DFT results

Crystal; Symmetry; Method; Atomic volume [Å^3/atom]
Sc8BiSbTe6; Fmm2; SevenNet-0 (machine-learned potential); 25.9